Simulation summary

gaseous Sn(NEtMe)4, name: tetrakis(ethylmethylamido)tin
functional: binary-encounter-Bethe (BEB) theory on Hartree-Fock orbitals with an ωB97M-V threshold
remark: this method missed its lab check
peak total electron-impact ionization cross section: 44.3 Å²

gaseous Ga(Me-amd), name: (N,N'-dimethylacetamidinato)gallium
functional: binary-encounter-Bethe (BEB) theory on Hartree-Fock orbitals with an ωB97M-V threshold
remark: this method missed its lab check
peak total electron-impact ionization cross section: 17.2 Å²

gaseous TeMe(NiPr2), name: (diisopropylamido)(methyl)tellurium
functional: binary-encounter-Bethe (BEB) theory on G0W0 levels//ωB97X-D3(BJ)
remark: this method missed its lab check
peak total electron-impact ionization cross section: 29.6 Å²

gaseous Sc(allyl)3, name: tris(allyl)scandium
functional: binary-encounter-Bethe (BEB) theory on Hartree-Fock orbitals with an ωB97M-V threshold
remark: not checked against measurements
peak total electron-impact ionization cross section: 26.0 Å²
electron energy at the peak of the ionization cross section: 72 eV

gaseous B(OMe)2, name: dimethoxoboron
functional: binary-encounter-Bethe (BEB) theory on G0W0 levels//ωB97X-D3(BJ)
remark: this method missed its lab check
peak total electron-impact ionization cross section: 11.2 Å²

gaseous CFCl, name: chlorofluoromethylene
functional: binary-encounter-Bethe (BEB) theory on G0W0 levels//ωB97X-D3(BJ)
remark: this method missed its lab check
peak total electron-impact ionization cross section: 6.01 Å²

gaseous MoMeF4, name: tetrafluoro(methyl)molybdenum
functional: binary-encounter-Bethe (BEB) theory on G0W0 levels//ωB97X-D3(BJ)
remark: not checked against measurements
peak total electron-impact ionization cross section: 12.0 Å²
electron energy at the peak of the ionization cross section: 102 eV

gaseous Os(OH)3, name: trihydroxoosmium
functional: binary-encounter-Bethe (BEB) theory on G0W0 levels//ωB97X-D3(BJ)
remark: not checked against measurements
peak total electron-impact ionization cross section: 13.0 Å²
electron energy at the peak of the ionization cross section: 81 eV